With DFT-HSE06, we obtain for half-Heusler ScPtSb in F-43m a theoretical VBM–CBM gap of 0.94 eV.

Calculations on Sr4H2O3 in R-3m with DFT-HSE06 yield a theoretical VBM–CBM gap of 3.31 eV.

With DD-r2SCANH with spin-orbit coupling, we obtain for Al3NbO4(PO4)2 in P-1 a theoretical VBM–CBM gap of 7.18 eV.

Calculations on ScSe2 in C2/m with DFT-HSE06 yield a theoretical VBM–CBM gap of 0.91 eV.

Calculations on GaAlSb2 in I-42d with DD-r2SCANH with spin-orbit coupling yield a theoretical VBM–CBM gap of 1.24 eV.

Calculations on Mg2Co12Ni8GaB6 in Fm-3m, No. 225 with DFT-r2SCAN yield a theoretical VBM–CBM gap of 0.00 eV.

When InSe (phase not stated) is measured, the band gap is 1.32 eV (0 K). With HSE06 with spin-orbit coupling, we obtain for InSe in Pnnm, No. 58 a theoretical VBM–CBM gap of 1.16 eV.

With DFT-HSE06, we obtain for Mg4In4SnTe12 in C2, No. 5 a theoretical VBM–CBM gap of 0.76 eV.

Calculations on Hf7SnO16 in P2, No. 3 with DFT-HSE06 yield a theoretical VBM–CBM gap of 5.76 eV.

With DFT-r2SCAN, we obtain for Ta4WGe3 in I4/mcm, No. 140 a theoretical VBM–CBM gap of 0.00 eV.

With DFT-HSE06, we obtain for BeAl2Si34C36 in Cm, No. 8 a theoretical VBM–CBM gap of 2.49 eV.

Calculations on RbSc2Hf5N8 in R-3m, No. 166 with DFT-r2SCAN yield a theoretical VBM–CBM gap of 0.00 eV.

Calculations on (As2H4)(H2S)6(As4S4)4 in P-1, No. 2 with DFT-HSE06 yield a theoretical VBM–CBM gap of 2.79 eV.

Calculations on V2W8Mo2O35 in P1, No. 1 with DD-RSH-CAM with spin-orbit coupling yield a theoretical VBM–CBM gap of 3.90 eV.

With DFT-r2SCAN, we obtain for TlVTeO6 in P-31c a theoretical VBM–CBM gap of 0.48 eV.

Calculations on Y12O12(CN2)4TeSe in P2/m with DD-RSH-CAM with spin-orbit coupling yield a theoretical VBM–CBM gap of 2.78 eV.

With r2SCAN+rVV10, we obtain for CuBe2GaTe4 in I-4, No. 82 a theoretical VBM–CBM gap of 1.06 eV.

Calculations on Li3ScHfO5 in Cm, No. 8 with DFT-HSE06 yield a theoretical VBM–CBM gap of 5.96 eV.

With DFT-r2SCAN, we obtain for Sc2Ti11Mo8Pt3B24 in Pmmm, No. 47 a theoretical VBM–CBM gap of 0.00 eV.

With DFT-HSE06, we obtain for Be2GeO4 in I-42d a theoretical VBM–CBM gap of 6.02 eV.

With DFT-HSE06, we obtain for Sn3Ta2NbSe6 in P6_3, No. 173 a theoretical VBM–CBM gap of 0.00 eV.

Calculations on YAlF6 in R-3 with DFT-r2SCAN yield a theoretical VBM–CBM gap of 8.50 eV.

With DFT-HSE06, we obtain for Tl4Zr3O12 in P-1 a theoretical VBM–CBM gap of 2.63 eV.

Calculations on CaMgAlPN4 in Pc, No. 7 with DD-r2SCANH yield a theoretical VBM–CBM gap of 5.27 eV.